crystal	method	remark	result
amorphous Si30Zr27Hf24Al19 oxynitride with 31% N	r2SCAN+rVV10	a learned potential made the glass; this method failed its lab check; its conductivities tend to be low	κ_AF(600 K) 0.997 W/(m·K)
glassy Ta-Hf-Ge-O (cation ratio Ta:Hf:Ge = 41:33:26)	r2SCAN+rVV10	a learned potential made the glass; this method failed its lab check; its conductivities tend to be low	κ_AF(600 K) 0.767 W/(m·K)
glassy Ga-In-Zn-Si-O (cation ratio Ga:In:Zn:Si = 61:15:13:11)	r2SCAN+rVV10	a learned potential made the glass; this method failed its lab check; its conductivities tend to be low	κ_AF(600 K) 0.853 W/(m·K)
glassy antimony-tellurium-selenium (23 at.% Sb, 39 at.% Te and 38 at.% Se)	r2SCAN+rVV10	a learned potential made the glass; this method failed its lab check; its conductivities tend to be low	κ_AF(600 K) 0.152 W/(m·K)
glassy Y-Zr-Hf-O (cation ratio Y:Zr:Hf = 49:30:21)	r2SCAN+rVV10	a learned potential made the glass; this method failed its lab check; its conductivities tend to be low	κ_AF(100 K) 0.465 W/(m·K); κ_AF(150 K) 0.643 W/(m·K); κ_AF(200 K) 0.767 W/(m·K); κ_AF(250 K) 0.851 W/(m·K); κ_AF(400 K) 0.980 W/(m·K); κ_AF(500 K) 1.02 W/(m·K)
glassy Si31.9Mg11.8O17.4N38.8	r2SCAN+rVV10	a learned potential made the glass; this method failed its lab check; its conductivities tend to be low	κ_AF(100 K) 0.498 W/(m·K); κ_AF(150 K) 0.782 W/(m·K); κ_AF(200 K) 0.995 W/(m·K); κ_AF(250 K) 1.15 W/(m·K); κ_AF(400 K) 1.42 W/(m·K); κ_AF(500 K) 1.51 W/(m·K)
amorphous Ge28Sb7Si6Te59	r2SCAN+rVV10	a learned potential made the glass; this method failed its lab check; its conductivities tend to be low	κ_AF(100 K) 0.133 W/(m·K); κ_AF(150 K) 0.138 W/(m·K); κ_AF(200 K) 0.140 W/(m·K); κ_AF(250 K) 0.141 W/(m·K); κ_AF(400 K) 0.142 W/(m·K); κ_AF(500 K) 0.143 W/(m·K)
glassy Si36.3Y2.3O31.9N29.5	r2SCAN+rVV10	a learned potential made the glass; this method failed its lab check; its conductivities tend to be low	κ_AF(100 K) 0.422 W/(m·K); κ_AF(150 K) 0.649 W/(m·K); κ_AF(200 K) 0.820 W/(m·K); κ_AF(250 K) 0.950 W/(m·K); κ_AF(400 K) 1.18 W/(m·K); κ_AF(500 K) 1.27 W/(m·K)
glassy Ti-La-Hf-O (cation ratio Ti:La:Hf = 37:36:27)	r2SCAN+rVV10	a learned potential made the glass; this method failed its lab check; its conductivities tend to be low	κ_AF(600 K) 0.922 W/(m·K)
amorphous Si69Al31 oxide	r2SCAN+rVV10	a learned potential made the glass; the cells have voids; this method failed its lab check; its conductivities tend to be low	κ_AF(600 K) 1.12 W/(m·K)
amorphous Nb78Si15Ti7 oxide	r2SCAN+rVV10	a learned potential made the glass; the cells have voids; this method failed its lab check; its conductivities tend to be low	κ_AF(600 K) 0.838 W/(m·K)
glassy germanium-arsenic-selenium-sulfur (27 at.% Ge, 23 at.% As, 31 at.% Se and 19 at.% S)	r2SCAN+rVV10	a learned potential made the glass; this method failed its lab check; its conductivities tend to be low	κ_AF(100 K) 0.146 W/(m·K); κ_AF(150 K) 0.157 W/(m·K); κ_AF(200 K) 0.162 W/(m·K); κ_AF(250 K) 0.165 W/(m·K); κ_AF(400 K) 0.168 W/(m·K); κ_AF(500 K) 0.168 W/(m·K)
glassy Hf-Zr-Al-O (cation ratio Hf:Zr:Al = 68:23:9)	r2SCAN+rVV10	a learned potential made the glass; this method failed its lab check; its conductivities tend to be low	κ_AF(100 K) 0.396 W/(m·K); κ_AF(150 K) 0.564 W/(m·K); κ_AF(200 K) 0.693 W/(m·K); κ_AF(250 K) 0.788 W/(m·K); κ_AF(400 K) 0.942 W/(m·K); κ_AF(500 K) 0.990 W/(m·K)
glassy germanium-arsenic-selenium (5 at.% Ge, 11 at.% As and 84 at.% Se)	r2SCAN+rVV10	a learned potential made the glass; this method failed its lab check; its conductivities tend to be low	κ_AF(600 K) 0.139 W/(m·K)
glassy Al-Hf-Zr-Y-O (cation ratio Al:Hf:Zr:Y = 72:12:9:7)	r2SCAN+rVV10	a learned potential made the glass; this method failed its lab check; its conductivities tend to be low	κ_AF(100 K) 0.446 W/(m·K); κ_AF(150 K) 0.684 W/(m·K); κ_AF(200 K) 0.871 W/(m·K); κ_AF(250 K) 1.01 W/(m·K); κ_AF(400 K) 1.25 W/(m·K); κ_AF(500 K) 1.33 W/(m·K)
glassy Al25.5Y11Si5.9O39.1N18.4	r2SCAN+rVV10	a learned potential made the glass; this method failed its lab check; its conductivities tend to be low	κ_AF(600 K) 1.25 W/(m·K)